Calculated properties

Within r2SCAN+rVV10, silicon-site copper in α-diplatinum silicide (1/8 substitution) (remark: doubtful: the cell's symmetry or starting geometry may have kept it from a lower structure) is found to have a DOS near EF (about ±0.4 eV) of 0.250 states/eV per atom.

a (010)-oriented double perovskite LiLa2NbO6 surface (t_film = 11.5 Å) was studied in DFT (PBEsol), where its electron affinity (EA) equals 2.56 eV.